DFT (PBEsol) gives orthorhombic CaCuGa$_2$Si (space group Imm2) (remark: without LO-TO splitting) a highest optical phonon frequency at Γ of 360 cm-1. r2SCAN+D3(BJ) gives tetragonal Ag$_2$InBS$_4$ (space group I$\bar{4}$) (+1% biaxial strain in the (001) plane) (remark: without LO-TO splitting) a highest optical phonon frequency at Γ of 606 cm-1. DFT (PBEsol) gives rhombohedral Hg$_4$Se$_3$Te (space group R3m) (-1.2% biaxial strain in the (11-20) plane) (remark: without LO-TO splitting) a highest optical phonon frequency at Γ of 175 cm-1. DFT (r2SCAN) predicts that orthorhombic SrYCuS$_3$ (space group Cmcm) (remark: without LO-TO splitting) has a highest optical phonon frequency at Γ of 303 cm-1. DFT (PBEsol) gives orthorhombic Ti$_2$V$_3$ (space group Fmmm) (remark: without LO-TO splitting) a highest optical phonon frequency at Γ of 244 cm-1. PET-MAD-S 1.6 (machine-learned potential) gives monoclinic Mg$_3$CdS$_3$Se (space group Cm) (remark: without LO-TO splitting) a highest optical phonon frequency at Γ of 343 cm-1. DFT (r2SCAN) predicts that trigonal In$_3$AlN$_3$Sb (space group P3m1) (on the lattice of In3AlN3As) (remark: without LO-TO splitting) has a highest optical phonon frequency at Γ of 752 cm-1. PET-OMAD-S (machine-learned potential) gives BeAg2SnTe3Se (space group P1) (remark: without LO-TO splitting) a highest optical phonon frequency at Γ of 461 cm-1.